DFT results

ordered BiPSe2Te0.25S0.75 in Pm was studied in r2SCAN+D3(BJ) (remark: doubtful: it includes the strain energy of another functional's geometry), where its formation energy equals -0.13 eV/atom.

Within PBEsol, Ni2Pt3Fe in Cmmm is found to have a net magnetic moment of 0.93 μB/atom.